the gas-phase reaction Rh(iPr-amd)(CO)2 + NH3 → Rh(NH2)(CO)2 + HiPr-amd, iPr-amd: N,N'-diisopropylacetamidinato | transition-state theory on ωB97M-V//PBE0-D3(BJ) (remark: not checked against measurements; the saddle lies below the separated products; the barrier from the reactants' complex may be much higher) | log10 of the rate per molecule in s⁻¹ under 100 Pa of the co-reactant (400 °C): -1.3
the gas-phase reaction IrH(PF3)4 + NH3 → Ir(NH2)(PF3)4 + H2 | transition-state theory on PBE0-D3(BJ) (remark: not checked against measurements; a lower saddle may have been missed; the barrier from the reactants' complex may be much higher) | log10 of the rate per molecule in s⁻¹ under 100 Pa of the co-reactant (300 °C): -26.1